Calculated properties

the reaction (CH3)2NNH2* → CH3N(CH2)NH2* + H* on Rh(111) precovered with 9.9 F per nm² (1.01 nm² cell) was studied in harmonic transition-state theory on RPBE//rev-vdW-DF2 (remark: may be too fast, as any rise to the separated fragments isn't counted), where its log10 of the forward rate constant in s⁻¹ at 200 °C equals 7.0, its log10 of the forward rate constant in s⁻¹ at 300 °C equals 8.0 and its log10 of the forward rate constant in s⁻¹ at 400 °C equals 8.6.
the reaction AlH(Me-amd)* → AlH* + Me-amd* on Al/Cu-terminated θ-CuAl2(101) (Me-amd: N,N'-dimethylacetamidinate) was studied in harmonic transition-state theory on rev-vdW-DF2 (remark: this method missed its lab check on barriers), where its log10 of the forward rate constant in s⁻¹ at 200 °C equals 3.2, its log10 of the forward rate constant in s⁻¹ at 300 °C equals 4.7, its log10 of the forward rate constant in s⁻¹ at 400 °C equals 5.6 and its log10 of the site-normalized backward rate constant in s⁻¹ at unit coverages, 300 °C equals 7.7.
Within harmonic transition-state theory on RPBE//rev-vdW-DF2, the reaction of adsorbed H₂ with adsorbed F to give adsorbed HF and adsorbed H on Ir(211) pre-covered with 14.6 F atoms per nm² (slab area 1.09 × 10⁻¹⁴ cm² per cell) (remark: the layer rearranges into a higher form than its reference, and a lower one may exist; the layer has a lower arrangement that the search missed; a lower minimum lies just before the saddle) is found to have a 200 °C forward rate constant per site at unit coverages, log10(k/s⁻¹) of 5.9, a 300 °C forward rate constant per site at unit coverages, log10(k/s⁻¹) of 6.4 and a 400 °C forward rate constant per site at unit coverages, log10(k/s⁻¹) of 6.8.
Within harmonic transition-state theory on r2SCAN+rVV10//rev-vdW-DF2, the dissociation of adsorbed HF into adsorbed F and H on Co/Si-terminated CoSi₂(110) (remark: the same calculation in rev-vdW-DF2 missed its lab check on barriers) is found to have a log10 of the forward rate constant in s⁻¹ at 200 °C of 8.6, a log10 of the forward rate constant in s⁻¹ at 300 °C of 9.1, a log10 of the forward rate constant in s⁻¹ at 400 °C of 9.4, a log10 of the site-normalized backward rate constant in s⁻¹ at unit coverages, 300 °C of -2.2 and a log10 of the reaction probability per gas-surface collision at 300 °C of -2.3.
Within harmonic transition-state theory on r2SCAN+rVV10//rev-vdW-DF2, ring opening of adsorbed cyclo[C(CH₃)(NCH₃)N(CH₃)Si] to SiC(CH₃)(NCH₃)₂* on Ni(111) (remark: the same calculation in rev-vdW-DF2 missed its lab check on barriers; a bond is so stretched that an adsorbate may be little more than its pieces; probably too high; only an estimate, as no saddle converged; further bonds break past the saddle) is found to have a log10 of the forward rate constant in s⁻¹ at 200 °C of -0.1, a log10 of the forward rate constant in s⁻¹ at 300 °C of 2.2 and a log10 of the forward rate constant in s⁻¹ at 400 °C of 3.8.
Within harmonic transition-state theory on RPBE//rev-vdW-DF2, the dissociation of adsorbed dihydrido(cyclopentadienyl)aluminium into adsorbed AlH₂ and adsorbed cyclopentadienyl on the (110) surface of Al/Rh-terminated RhAl (remark: an adsorbate's ring lies on the surface, and has nearly left its metal) is found to have a log10 of the forward rate constant in s⁻¹ at 200 °C of 11.0, a log10 of the forward rate constant in s⁻¹ at 300 °C of 11.5 and a log10 of the forward rate constant in s⁻¹ at 400 °C of 11.9.
Within harmonic transition-state theory on r2SCAN+rVV10//rev-vdW-DF2, MoF₆* + H* → MoF₅* + HF* on Mo/Si-terminated tetragonal MoSi₂(110) (remark: the same calculation in rev-vdW-DF2 missed its lab check on barriers; the saddle is only one stage's, and another may be higher; a lower path, on which other bonds change too, may exist; DFT didn't follow the whole path; the saddle is mainly another motion than the bond's breaking) is found to have a 200 °C forward rate constant per site at unit coverages, log10(k/s⁻¹) of -2.1, a 300 °C forward rate constant per site at unit coverages, log10(k/s⁻¹) of 0.7, a 400 °C forward rate constant per site at unit coverages, log10(k/s⁻¹) of 2.7 and a log10 of the site-normalized backward rate constant in s⁻¹ at unit coverages, 300 °C of -3.8.
the reaction Rh(CH2CHCH2)(CO)2* → Rh(CH2CHCH2)(CO)* + CO* on Si-terminated MnP-type RhSi(011) (axes b < a < c) precovered with 7.6 Cl per nm² (slab area 1.58 × 10⁻¹⁴ cm² per cell) was studied in harmonic transition-state theory on optB88-vdW//rev-vdW-DF2 (remark: the same calculation in rev-vdW-DF2 missed its lab check on clean surfaces' barriers; the layer rearranges into a higher form than its reference, and a lower one may exist; may be too fast, as any rise to the separated fragments isn't counted), where its log10 of the forward rate constant in s⁻¹ at 200 °C equals 12.7, its log10 of the forward rate constant in s⁻¹ at 300 °C equals 12.9, its log10 of the forward rate constant in s⁻¹ at 400 °C equals 13.1 and its decadic logarithm of the reactive sticking coefficient at 300 °C in the absence of blocking by the layer equals 0.0.
the reaction Al(CH3CH(CH2)CH3)(N(CH3)2)* → Al(N(CH3)2)* + CH3CH(CH2)CH3* on Al-terminated D023-ZrAl3(110) was studied in harmonic transition-state theory on optB88-vdW//rev-vdW-DF2 (remark: the same calculation in rev-vdW-DF2 missed its lab check on barriers), where its log10 of the forward rate constant in s⁻¹ at 200 °C equals 3.6, its log10 of the forward rate constant in s⁻¹ at 300 °C equals 5.2, its log10 of the forward rate constant in s⁻¹ at 400 °C equals 6.3 and its log10 of the site-normalized backward rate constant in s⁻¹ at unit coverages, 300 °C equals 10.4.
Within harmonic transition-state theory on optB88-vdW//rev-vdW-DF2, the surface reaction Al(N(CH₃)₂)(Me-amd)(ads) → Al(Me-amd)(ads) + N(CH₃)₂(ads) on RuAl(110) (Al/Ru termination) (Me-amd: N,N'-dimethylacetamidinate) (remark: the same calculation in rev-vdW-DF2 missed its lab check on barriers) is found to have a log10 of the forward rate constant in s⁻¹ at 200 °C of 4.8, a log10 of the forward rate constant in s⁻¹ at 300 °C of 6.2, a log10 of the forward rate constant in s⁻¹ at 400 °C of 7.3 and a log10 of the site-normalized backward rate constant in s⁻¹ at unit coverages, 300 °C of 9.8.
the reaction MoH2Cp2* → MoHCp2* + H* on Mo(321) was studied in harmonic transition-state theory on r2SCAN+rVV10//rev-vdW-DF2 (remark: the same calculation in rev-vdW-DF2 missed its lab check on barriers; an adsorbate's ring lies on the surface, and has nearly left its metal; the barrier may be too low, as DFT didn't follow the whole path; it probably has a faster way to split), where its log10 of the forward rate constant in s⁻¹ at 200 °C equals 13.0, its log10 of the forward rate constant in s⁻¹ at 300 °C equals 13.0, its log10 of the forward rate constant in s⁻¹ at 400 °C equals 13.0 and its log10 of the site-normalized backward rate constant in s⁻¹ at unit coverages, 300 °C equals 1.8.
Within harmonic transition-state theory on r2SCAN+rVV10//rev-vdW-DF2, Si₂H₆* → SiH₃SiH₂* + H* on a CoSi(100) slab (Co/Si-terminated) with a preadsorbed EtCp coverage of 1.9 nm⁻² (slab area 1.56 × 10⁻¹⁴ cm² per cell) (remark: the same calculation in rev-vdW-DF2 missed its lab check on clean surfaces' barriers; it may split as it lands; the slab's lower magnetic state isn't used) is found to have a log10 of the forward rate constant in s⁻¹ at 200 °C of 11.3, a log10 of the forward rate constant in s⁻¹ at 300 °C of 11.7 and a log10 of the forward rate constant in s⁻¹ at 400 °C of 11.9.